DFT results

When conduction electrons in Ti3O5(OH)2 (protonated trititanate) (C2/m) is calculated with HSE06 with spin–orbit coupling, the absolute Seebeck coefficient S(T = 900 K) at doping level N = 1e+18 cm⁻³ is -769 μV K⁻¹, the absolute Seebeck coefficient S(T = 900 K) at doping level N = 1e+19 cm⁻³ is -571 μV K⁻¹, the absolute Seebeck coefficient S(T = 900 K) at doping level N = 1e+20 cm⁻³ is -372 μV K⁻¹ and the absolute Seebeck coefficient S(T = 900 K) at doping level N = 1e+21 cm⁻³ is -176 μV K⁻¹.

We ran HSE06 with spin–orbit coupling on conduction electrons in Al4 Ba1 Ca1 O8 (Imm2) and found that its absolute Seebeck coefficient S(T = 900 K) at doping level N = 1e+18 cm⁻³ is -522 μV K⁻¹, its absolute Seebeck coefficient S(T = 900 K) at doping level N = 1e+19 cm⁻³ is -326 μV K⁻¹ and its absolute Seebeck coefficient S(T = 900 K) at doping level N = 1e+20 cm⁻³ is -146 μV K⁻¹.

When hole transport in C6 Cd1 Cs2 Fe1 N6 (Fm-3m) is calculated with r2SCAN with spin–orbit coupling (remark: The holes are so heavy that they may hop rather than move in bands, which the calculation assumes), the absolute Seebeck coefficient S(T = 900 K) at doping level N = 1e+18 cm⁻³ is 818 μV K⁻¹, the absolute Seebeck coefficient S(T = 900 K) at doping level N = 1e+19 cm⁻³ is 620 μV K⁻¹, the absolute Seebeck coefficient S(T = 900 K) at doping level N = 1e+20 cm⁻³ is 421 μV K⁻¹ and the absolute Seebeck coefficient S(T = 900 K) at doping level N = 1e+21 cm⁻³ is 220 μV K⁻¹.

When conduction electrons in As2 Ca1 Ru2 (I4/mmm) is calculated with HSE06 with spin–orbit coupling, the absolute Seebeck coefficient S(T = 900 K) at doping level N = 1e+18 cm⁻³ is -2 μV K⁻¹, the absolute Seebeck coefficient S(T = 900 K) at doping level N = 1e+19 cm⁻³ is -2 μV K⁻¹, the absolute Seebeck coefficient S(T = 900 K) at doping level N = 1e+20 cm⁻³ is -2 μV K⁻¹ and the absolute Seebeck coefficient S(T = 900 K) at doping level N = 1e+21 cm⁻³ is -2 μV K⁻¹.

When hole transport in inverse spinel dizinc stannate (Imma) is calculated with HSE06 with spin–orbit coupling, the absolute Seebeck coefficient S(T = 900 K) at doping level N = 1e+18 cm⁻³ is 796 μV K⁻¹, the absolute Seebeck coefficient S(T = 900 K) at doping level N = 1e+19 cm⁻³ is 597 μV K⁻¹, the absolute Seebeck coefficient S(T = 900 K) at doping level N = 1e+20 cm⁻³ is 398 μV K⁻¹ and the absolute Seebeck coefficient S(T = 900 K) at doping level N = 1e+21 cm⁻³ is 196 μV K⁻¹.

When hole transport in tetragonal strontium tin oxide is calculated with HSE06 with spin–orbit coupling, the absolute Seebeck coefficient S(T = 900 K) at doping level N = 1e+18 cm⁻³ is 847 μV K⁻¹, the absolute Seebeck coefficient S(T = 900 K) at doping level N = 1e+19 cm⁻³ is 648 μV K⁻¹, the absolute Seebeck coefficient S(T = 900 K) at doping level N = 1e+20 cm⁻³ is 450 μV K⁻¹ and the absolute Seebeck coefficient S(T = 900 K) at doping level N = 1e+21 cm⁻³ is 253 μV K⁻¹.

When hole transport in ordered AlAs0.5P0.5 (P-4m2) is calculated with r2SCAN with spin–orbit coupling, the absolute Seebeck coefficient S(T = 900 K) at doping level N = 1e+18 cm⁻³ is 714 μV K⁻¹, the absolute Seebeck coefficient S(T = 900 K) at doping level N = 1e+19 cm⁻³ is 516 μV K⁻¹, the absolute Seebeck coefficient S(T = 900 K) at doping level N = 1e+20 cm⁻³ is 322 μV K⁻¹ and the absolute Seebeck coefficient S(T = 900 K) at doping level N = 1e+21 cm⁻³ is 151 μV K⁻¹.

When hole transport in Bi1 In1 O6 W1 (P-31c) is calculated with HSE06 with spin–orbit coupling, the absolute Seebeck coefficient S(T = 900 K) at doping level N = 1e+18 cm⁻³ is 560 μV K⁻¹, the absolute Seebeck coefficient S(T = 900 K) at doping level N = 1e+19 cm⁻³ is 363 μV K⁻¹, the absolute Seebeck coefficient S(T = 900 K) at doping level N = 1e+20 cm⁻³ is 184 μV K⁻¹ and the absolute Seebeck coefficient S(T = 900 K) at doping level N = 1e+21 cm⁻³ is 81 μV K⁻¹.